Simulation summary

| Crystal | Case | Theory | Remark | Result |
|---|---|---|---|---|
| Si diffusion along the Σ5 (210)[001] symmetric tilt grain boundary in bcc W | - | DFT-PBEsol | the same calculation in r2SCAN missed its lab check | activation energy including any defect formation (along [1-20]) 4.42 eV |
| V_O–S complex near the a-HfO2/a-SiO2 interface | 0.3 Å deep in a-HfO2, measured from interface 1 | DFT-r2SCAN | one site in one model; a lower structure may be missing; not checked against measurements | passivation reaction energy (negative if exothermic) exchanging atoms with orthorhombic S8 (Fermi level at mid-gap of amorphous HfO2) -1.78 eV; passivation reaction energy (negative if exothermic) from H2S, releasing H2 (Fermi level at mid-gap of amorphous HfO2) -1.50 eV |